DFT results

When the P-on-Si defect in atomic layer 3 (site 1, next to 4 Si atoms) of the Si/amorphous Ti0.33Si0.67 junction, sample 2 is calculated with r²SCAN (VASP, relaxed, cells: 2), the segregation energy from the bulk is -0.75 eV, the shift of the electron barrier is -0.573 eV and the volume added by the dopant is -0.702 Å³.
We ran RPA (VASP) on O/Ni(1 ML)/Cu(111) (ε = +3%) and found that its O adsorption energy from 1/2 to 1 ML is -0.41 eV.
We ran r²SCAN (CP2K, on a learned potential's structure, mesh ang: 28, transmission mesh ang: 130) on the Cu Σ19(331) GB with S_i at site 3 and found that its specific resistance is 1.238 fΩ m².
When As migration along Si²⁺-O-Si³⁺ at a rough Si(001)/SiO2 interface under +6.0% strain (across site 30, Si-O-Si angle 171°) is calculated with PET-MAD (a learned potential), the energy change in the hop is 0.190 eV and the migration barrier is 1.58 eV.
When a 2-fold supercell of the Σ5(310) GB in Mo containing S at interstitial position 1 is calculated with DFT (r2SCAN), the segregation energy per defect is -2.85 eV, the excess volume is 0.561 Å and the specific resistance is 0.896 fΩ m².
When a (20-23) grain boundary in ruthenium with carbon occupying interstitial position 1 is calculated with LDA (CP2K, on a learned potential's structure), the specific resistance is 0.652 fΩ m².
When the C-doped Cu Σ11(113) grain boundary (interstitial site 1, 3-fold cell) is calculated with LDA (CP2K, on a learned potential's structure, mesh ang: 28, transmission mesh ang: 130), the specific resistance is 0.444 fΩ m².
When a 2-fold supercell of the molybdenum Σ3(111) grain boundary containing interstitial carbon at position 1 is calculated with PET-MAD (a learned potential), the segregation energy per defect is -1.62 eV and the excess volume is 0.297 Å.
We ran LDA (SIESTA, unrelaxed, basis: single-ζ polarised, mesh ang: 28, reach ang: 9, transmission mesh ang: 130) on the Σ5(310) tilt GB of Mo and found that its specific resistance is 0.611 fΩ m².
We ran CCSD(T) at the basis limit on the oxidative addition of the H3Si–OSiH3 bond to SiH2 and found that its insertion barrier is -26.32 kJ/mol and its reaction energy is -215.96 kJ/mol.
We ran HSE06 (VASP, on a learned potential's structure, coarse mesh) on a Σ13(320) copper grain boundary and found that its boundary energy is 0.681 J/m².
We ran r²SCAN (VASP) on oxygen on Pd(111), after 300 L of O2 at 600 K and found that its adsorption energy of the last O atoms is -1.59 eV and its mean O adsorption energy is -1.60 eV.
We ran HSE06 with spin–orbit coupling on the Ge-site As impurity in an a-Ti0.33(Si,Ge)0.67 film contacting Si0.5Ge0.5 (site 1 of sample 2, coordination shell of 1 Ti and 4 Ge) and found that its segregation energy from the bulk is -1.14 eV and its shift of the electron barrier is -0.133 eV.
When B for Si in plane 3 (site 1, with 4 Si as neighbours) at a contact of amorphous Ti0.50Si0.50 on Si, sample 11 is calculated with DFT (r2SCAN), the volume added by the dopant is -11.9 Å³, the energy left once the dopant is taken out is 0.00088 eV and the volume change left once the dopant is taken out, in size is 0.19 Å³.
When the Ru (10-11) GB with B_i at site 1 in a 2× cell is calculated with DFT (r2SCAN), the excess volume is 0.329 Å and the specific resistance is 0.544 fΩ m².
We ran DFT (r2SCAN) on the Rh Σ9(221) grain boundary with C, O and S at interstitial sites 1, 2 and 3 respectively and found that its excess volume is 1.43 Å and its specific resistance is 0.933 fΩ m².